Br4 Cs2 F2 Mn1 (I4/mmm) by DFT-r2SCAN => largest spin moment on one atom 3.025 μB
Co4 Pt1 Ti1 (F-43m), biaxially strained by -1% in the (111) plane by DFT (LDA) => magnetic moment 0.8 μB/atom